Sc2ZnSi3 in No. 69 by r²SCAN → mass density 3.96 g cm⁻³, ΔE vs. competing phases 67 meV/atom, atomisation energy per atom 4.44 eV per atom, D(E_F) 0.20 per eV per atom
TaV2C in No. 63 by r²SCAN → mass density 10.34 g cm⁻³, ΔE vs. competing phases 59 meV/atom, D(E_F) 0.36 per eV per atom
Ti2AlSi3 in No. 38 by r2SCAN+rVV10 → mass density 3.96 g cm⁻³, ΔE vs. competing phases 7 meV/atom, atomisation energy per atom 5.24 eV per atom, D(E_F) 0.33 per eV per atom
In5P3S3 in Pmm2 by r²SCAN → mass density 4.31 g cm⁻³, ΔE vs. competing phases 31 meV/atom, atomisation energy per atom 3.34 eV per atom
Y2BeO4 in No. 62 by r²SCAN → mass density 4.58 g cm⁻³, ΔE vs. competing phases 29 meV/atom, atomisation energy per atom 6.93 eV per atom
Zr4ON in No. 109 by r²SCAN → mass density 6.81 g cm⁻³, ΔE vs. competing phases 21 meV/atom, atomisation energy per atom 6.72 eV per atom, D(E_F) 0.38 per eV per atom
Ru2Zn3Sn2 in No. 62 by r2SCAN+rVV10 → mass density 9.14 g cm⁻³, ΔE vs. competing phases -12 meV/atom, atomisation energy per atom 3.82 eV per atom, D(E_F) 0.26 per eV per atom
K3BiO4 in P-1 by r²SCAN → mass density 4.28 g cm⁻³, ΔE vs. competing phases -43 meV/atom, atomisation energy per atom 3.46 eV per atom
MnCo2Ga4 in No. 166 by r²SCAN → mass density 8.05 g cm⁻³, ΔE vs. competing phases -7 meV/atom, atomisation energy per atom 3.66 eV per atom, D(E_F) 0.35 per eV per atom
LuPt2B in P6222 by r²SCAN → mass density 15.13 g cm⁻³, ΔE vs. competing phases -80 meV/atom, atomisation energy per atom 6.52 eV per atom, D(E_F) 0.18 per eV per atom
Ho6WO12 in No. 148 by r²SCAN → mass density 9.03 g cm⁻³, ΔE vs. competing phases -15 meV/atom
La2InTe in P4/mmm by r2SCAN+rVV10 → mass density 7.02 g cm⁻³, ΔE vs. competing phases 150 meV/atom, atomisation energy per atom 4.51 eV per atom, D(E_F) 0.72 per eV per atom
hexagonal close-packed Zr by r²SCAN → mass density 6.44 g cm⁻³, ΔE vs. competing phases 13 meV/atom, atomisation energy per atom 5.67 eV per atom, D(E_F) 0.77 per eV per atom; vs measured: density = 6.45 g/cm³ (α, hexagonal, 293 K), cohesive energy = 141.6 kcal/mol, or 6.14 eV per atom (α, standard sublimation enthalpy)
Zr4Os2N in Fd-3m by r²SCAN → mass density 10.61 g cm⁻³, ΔE vs. competing phases 34 meV/atom, atomisation energy per atom 7.14 eV per atom, D(E_F) 0.34 per eV per atom
Mo3Cr2MnB4 in No. 6 by r²SCAN → mass density 7.96 g cm⁻³, ΔE vs. competing phases 34 meV/atom, atomisation energy per atom 5.59 eV per atom, D(E_F) 0.48 per eV per atom
Zr3AlN in Pm-3m by r²SCAN → mass density 5.91 g cm⁻³, ΔE vs. competing phases 136 meV/atom, atomisation energy per atom 6.05 eV per atom, D(E_F) 0.66 per eV per atom
pyrite-type MgSe2 by r²SCAN → mass density 4.46 g cm⁻³, ΔE vs. competing phases -12 meV/atom, atomisation energy per atom 3.25 eV per atom
Ge3N4 in No. 159 by r²SCAN → mass density 5.24 g cm⁻³, ΔE vs. competing phases -155 meV/atom, atomisation energy per atom 4.56 eV per atom; vs measured: density = 5.25 g/cm³ (α)
La3P2Te in No. 164 by r²SCAN → mass density 5.62 g cm⁻³, ΔE vs. competing phases -13 meV/atom, atomisation energy per atom 5.38 eV per atom, D(E_F) 0.27 per eV per atom
Ti5O2 in C2/m by r2SCAN+rVV10 → mass density 5.02 g cm⁻³, ΔE vs. competing phases 18 meV/atom, atomisation energy per atom 6.07 eV per atom, D(E_F) 0.47 per eV per atom
LaRu2Al10 in No. 63 by r²SCAN → mass density 4.72 g cm⁻³, ΔE vs. competing phases -36 meV/atom, atomisation energy per atom 4.59 eV per atom, D(E_F) 0.23 per eV per atom
Mg2GaSbN4 in No. 7 by r²SCAN → mass density 4.77 g cm⁻³, ΔE vs. competing phases -15 meV/atom, atomisation energy per atom 4.07 eV per atom
Ag2InGaO4 in C2/m by r²SCAN → mass density 7.23 g cm⁻³, ΔE vs. competing phases 28 meV/atom, atomisation energy per atom 4.10 eV per atom
ZrNb4C4 in I4/m by r²SCAN → mass density 7.34 g cm⁻³, ΔE vs. competing phases 41 meV/atom, atomisation energy per atom 7.60 eV per atom, D(E_F) 0.46 per eV per atom